[GGA-PBEsol] Co6AgCu7 [Amm2, No. 38]: a = 4.099 Å, cell parameter along the b axis = 2.509 Å, unit-cell edge length c = 30.91 Å
[HSE06] beta-YDS [C2/m, No. 12], Ru_{Si} center, with 16.7% ruthenium: a = 6.821 Å, cell parameter along the b axis = 9.058 Å, unit-cell edge length c = 4.826 Å, avg. dopant–NN distance (4 neighbors) = 1.867 Å, change in average atomic volume = 2.060 %
[r²SCAN] rhombohedral elemental antimony, Pd_{Sb} center, substitution level 1/32: a = 4.287 Å, unit-cell edge length c = 11.55 Å, avg. dopant–NN distance (6 neighbors) = 2.868 Å, change in average atomic volume = -3.029 %
[r²SCAN] SrZnC2N4 [P2_1/m, No. 11]: a = 3.602 Å, cell parameter along the b axis = 6.367 Å, unit-cell edge length c = 10.14 Å
[r²SCAN] perovskite-type cadmium metagermanate, Si_{Ge} center, substitution level 1/8: a = 5.252 Å, cell parameter along the b axis = 7.411 Å, unit-cell edge length c = 5.205 Å, avg. dopant–NN distance (6 neighbors) = 1.834 Å, change in average atomic volume = -1.337 %
[r²SCAN] Na2AgAsS4 [I-4]: a = 7.077 Å, unit-cell edge length c = 7.377 Å
[r²SCAN] CdO [Fm-3m], C substituting for O, 1 in 16: a = 4.733 Å, avg. dopant–NN distance (6 neighbors) = 2.369 Å, change in average atomic volume = 0.577 %
[r²SCAN+rVV10] CuC4N6 [P4_2/mnm, No. 136]: a = 6.676 Å, unit-cell edge length c = 7.348 Å, theoretical density = 1.984 g/cm^3, ⟨d_NN⟩ = 1.262 Å, average distance between Cu and its 4 nearest neighbours = 1.957 Å
[r²SCAN] Chevrel-type Mo6CdS8: a = 9.424 Å, unit-cell edge length c = 10.83 Å; vs lab value: a = 9.437, c = 10.729 Å (Chevrel phase, rhombohedral, hexagonal axes)
[r²SCAN] Pd2OCl2 [I41/amd], N substituting for O, 12.5% N: a = 6.389 Å, unit-cell edge length c = 9.794 Å, avg. dopant–NN distance (4 neighbors) = 1.928 Å, change in average atomic volume = -0.189 %
[r²SCAN] tetragonal platinum monosulfide, Nb_{Pt} center, substitution level 1/16: a = 3.505 Å, unit-cell edge length c = 6.134 Å, avg. dopant–NN distance (4 neighbors) = 2.480 Å, change in average atomic volume = 0.900 %
[r²SCAN] ordered InP0.75Sb0.25 [P1, No. 1], Sn_{In} center (site 1 of 8), substitution level 1/16: a = 4.289 Å, cell parameter along the b axis = 7.494 Å, unit-cell edge length c = 14.64 Å, avg. dopant–NN distance (4 neighbors) = 2.637 Å, change in average atomic volume = 0.726 %